First-principles data

| compound | symmetry | case | theory | remark | result |
|---|---|---|---|---|---|
| Rh(acac)(cod) adsorbed on Rh(211) precovered with 5.6 Al per nm² | - | 1.78 nm² cell, acac: acetylacetonate, cod: 1,5-cyclooctadiene | rev-vdW-DF2 | this method missed its lab check on clean surfaces; it may split as it lands | surface binding energy of the adsorbate, Eb (negative if bound) -3.21 eV |
| gas-phase ligand exchange Ti(CH3)2CpCl + Al(CH3)3 → Ti(CH3)3Cp + Al(CH3)2Cl | - | - | ωB97X-D3(BJ) | - | S(TS) − S(separated reactants) at 298 K and 1 bar on the singlet spin surface -198.7 J/(mol K); ZPE contribution to ΔH‡ relative to the separated reactants on the singlet surface 8.4 kJ/mol |
| hydroxylated α-cristobalite SiO₂(101) (single silanols, 4.9 OH/nm²) | - | reaction Si-O-H* + SiCl4 → Si-O-SiCl3* + HCl (next cycle's ligand exchange; following O-H* + SiCl4 → O-SiCl3* + HCl and then O-SiCl3* + H2O → O-SiCl2(OH)* + HCl and then O-SiCl2(OH)* + H2O → O-SiCl(OH)2* + HCl and then O-SiCl(OH)2* + H2O → O-Si(OH)3* + HCl; the grafted Si is bonded to one O of the surface), 1.63 nm² surface cell | r2SCAN+rVV10 | - | calculated thin-slab Eg including surface states prior to reaction 6.56 eV; calculated band gap Eg of the thin slab with surface states at the transition-state geometry 5.41 eV; calculated HOMO–LUMO gap of the thin slab after reaction (including surface states, any gaseous by-product removed) 6.49 eV |
| bulk AlAs (F-43m) in which 3.12% of the arsenic sites are occupied by sulfur (impurity density 6.8×10²⁰ cm⁻³) | - | neutral dopants in a periodic supercell, undoped r2SCAN lattice parameters | r²SCAN | not checked against measurements | spin–orbit coupling (SOC) contribution to the Fermi level position above the conduction band bottom for rigid-band filling of the pure host to the same electron density 0.000 eV |
| antiferrodistortive strontium titanate | - | Ir incorporated on the Ti sublattice (IrTi), charge +2, spin 3/2, about C1 symmetry, nucleus: Ir with 6 O at 1.89 to 1.92 Å, part of the defect and with the most spin | PBEsol on HSE06 geometries | transition-metal guests' couplings missed their lab check; much of the isotropic part may be the PAW potential's error; the PAW potential made test molecules' isotropic parts too large; some of the distortion may be the host's own; the orbital term is left out, and may be large; the isotropic part lacks core polarization | isotropic ¹⁹³Ir hyperfine coupling a -46.1 MHz |
| CuAl | C2/m | F–vacancy complex (Fᵢ–V_Cu), Cu vacancy on Wyckoff 4i, NN Al at 2.38 Å, β = 125° | r²SCAN | - | relaxation volume V_rel calculated with a supercell of 240 lattice sites 3.1 Å^3; shortest defect–Al distance 1.80 Å; F defect to vacant-site-center distance 1.56 Å; QTAIM charge of the F defect atom -1.05 e |
| the reaction Ir(acac)(CO)2* → Ir(CO)2* + acac* on Ir(211) precovered with 1.6 acac per nm² | - | 1.82 nm² cell, acac: acetylacetonate | rev-vdW-DF2 | this method missed its lab check on clean surfaces' barriers; the layer rearranges into a higher form than its reference, and a lower one may exist; the layer has a lower arrangement that the search missed; the barrier may be too high, as the path starts above the reactants' lowest state; the search may have missed a lower arrangement of the layer | energy barrier for the surface reaction from the adsorbed initial state 0.32 eV |
| intermediate in the aqueous oxidation of the Si-Si bond of Si(OH)3-SiH2BH3⁻ (a cluster model of boron-doped silicon) by HO2⁻ | - | 3 further explicit waters, etchant at 1 mol/L, multistep oxidation; at this point: adduct | ωB97M-V/SMD//B3LYP-D4 | continuum solvation is poor at so high a charge | WBI(Si–Si_leaving) 0.85; IAO atomic charge at the Si centre 1.49 e; intrinsic atomic orbital (IAO) charge of the departing silicon 0.20 e |